Computed values

Calculations on an In atom (with a share of the trapped electrons; neighbours O at 2.17, 2.24, 2.26, 2.26 and 2.49 Å; nearest metal In at 2.95 Å; 4.81 Å from the defect) at an O vacancy holding one H (charge -1; as H on metal; the missing O was bonded to 2 In and 1 Ga; nearest metals Ga at 1.6 Å, In at 2.1 Å, In at 2.7 Å, Ga at 3.5 Å and Ga at 3.6 Å) in amorphous InGaZnO4 quenched at 270 K/ps with r²SCAN (remark: such values missed their lab check, which had only other elements; a learned potential made the glass; it may ionize in a larger cell; metals trap two of the electrons, and in HSE06 such forms are almost never as stable as charge +1) yield an indium-115 quadrupolar coupling C_Q of 99 MHz and an electric field gradient asymmetry parameter of 0.45.